Calculated properties

rutile GeO2 in P42/mnm, #136, complex formed by a S atom occupying an O lattice site and the O vacancy, at the energy minimum of the migration path; r2SCAN (remark: a rival form or path lies close; not checked against measurements); relaxation volume (charge +2, Fermi level at the valence band top): 15.0 Å³; relaxation volume (charge +2, Fermi level at the conduction band bottom): 31.5 Å³
quartz (SiO2) in P3221, #154, complex formed by a Mg atom occupying a Si lattice site and an interstitial Li atom, spin state with total moment 1 μB for defect charge +2 and 2 μB for defect charge +1, metastable form of the defect at charge +1; r2SCAN (remark: it has rearranged away from the named sites; the same atoms are lower as another defect; a lower electronic state was found; one charge would lose its carrier to a band; such values missed their lab check); relaxation energy (charge +1, from the geometry of charge +2): 4.14 eV
gaseous TiF4(thf), name: tetrafluoro(tetrahydrofuran)titanium; G0W0@ωB97X-D3(BJ)//ωB97X-D3(BJ) (remark: not checked against measurements); binding energy of occupied level 19 (counted from the highest, with levels of like energy grouped): 25.8 eV; binding energy of occupied level 20 (counted from the highest, with levels of like energy grouped): 33.2 eV; binding energy of occupied level 21 (counted from the highest, with levels of like energy grouped): 35.6 eV
baddeleyite (ZrO2), Pt atom occupying a Zr lattice site, charge -3, spin 1/2, about C1 symmetry, nucleus: O with 2 Zr at 1.98 to 2.09 Å and 1 Pt at 2.02 Å, 2.02 Å from the atom with the most spin; r²SCAN on HSE06 geometries (remark: this charge is never the stable one); quadrupole coupling eQVzz/h of ¹⁷O: -3.66 MHz; net spin on the atom (in its Voronoi cell): 0.020 electrons
Ir in Fm-3m, #225, Os diffusing by the vacancy mechanism, replacing iridium, with an iridium-site vacancy as its partner; r2SCAN (remark: this method missed its lab check on differences between solutes); activation energy of diffusion with equilibrium vacancies: 4.85 eV; activation energy of diffusion at a fixed vacancy concentration: 3.20 eV
near-interface C dangling bond with three Si back-bonds at SiO2 on both polar faces of 4H-SiC, in model 3, 0.7 Å into the 4H-SiC from interface 2, the C face, (000-1), of 4H-SiC against SiO2, total charge +1, reaction: C-H → bare C + H in a nearby bond; r2SCAN (remark: one path at one site in one model; the bonds that change differ from those named; the products have a lower arrangement; the same calculation in HSE06 missed its lab check); reverse barrier: 0.74 eV
S-adsorbed Nb(110) (θ = 3.3 S/nm², initially adsorbate-free surface), reaction 1/2 S2(g) → S(surface), 0.92 nm² surface cell; RPBE//r²SCAN+rVV10 (remark: r2SCAN+rVV10 missed its lab check); mean reaction energy (from zero up to this coverage): -3.70 eV; mean reaction energy (from 1.1 per nm² up to this coverage): -3.70 eV
rearranged bare-surface C54-TiSi2(001) with 11.5 O atoms per nm² adsorbed, removal of one surface atom as TiO2(g), 1.57 nm² surface cell; RPBE//r²SCAN+rVV10 (remark: not checked against measurements; a rebuilt layer, which a real surface needn't reach; an upper bound; r2SCAN+rVV10's magnetism here may be an artefact); removal energy (at the easiest site found, with any ligands taken from the surface): 5.61 eV
a-Si3N4 surface model with 4.3 NH2 sites and 4.3 NH sites per nm², etch step (*N)SiF3 + HF(g) → *NH + SiF4(g) (HF breaking the last Si-N back bond, with a neighbouring group of the surface as the proton's relay; once the site has reacted with 2 HF; the site also has a dative bond to *NH2), 1.16 nm² surface cell, reaction at Si breaking its 1.73 Å bond, initial-state bond distances 1.61, 1.61, 1.63 Å (F) and 1.73, 2.15 Å (N); rev-vdW-DF2//r²SCAN+rVV10 (remark: r2SCAN+rVV10 missed its lab check on barriers; a barrierless path may exist; a lower path may exist; its edge-sharing tetrahedra may be unusually reactive; one patch of a glass that a learned potential made; one site of one small amorphous model; the saddle covers only part of the step; the surface is metastable, as it has a lower form); activation barrier (from the adsorbed state): 2.16 eV; transition-state energy (relative to the separated reactants): 1.32 eV; reverse barrier (from an intermediate): 2.48 eV
shorted W(110)/w-Al0.67Sc0.33N(0001)/Al(111) stack, listed bottom/film/top, 8 cation planes thick, ordered alloy with zigzag chains of the rarer cation, bcc W and fcc Al strained to fit the film, abrupt single-domain model, polarized toward the top interface; r²SCAN+rVV10 (remark: the same calculation in HSE06 missed its lab check); electron barrier (interface that the polarization points away from): 0.91 eV; electron barrier (interface that the polarization points toward): 1.13 eV; hole barrier (interface that the polarization points away from): 2.38 eV; hole barrier (interface that the polarization points toward): 2.17 eV
silicon-doped cubic BN (space group F-43m), 1.56% B-site substitution, 1.3×10²¹ cm⁻³, periodic dopants in charge state q = 0, undoped lattice parameters from r2SCAN, w/o SOC; LAK on r²SCAN geometries (remark: not checked against measurements); Fermi level above the conduction band edge (undoped host with as many electrons in rigid bands): 0.467 eV; density of states at the Fermi level (undoped host with as many electrons in rigid bands): 4.5e+21 per eV per cm³
[Sn(NH2OH)(H2O)4]²⁺ complex in water, roughly square pyramidal, singlet, ligand bound by 1 O on N, protonated at amine N; ligand, in any protonation state: hydroxylamine; ωB97M-V/SMD//B3LYP-D4 with 12 explicit outer waters; total intrinsic atomic orbital charge on the outer waters: 0.47 e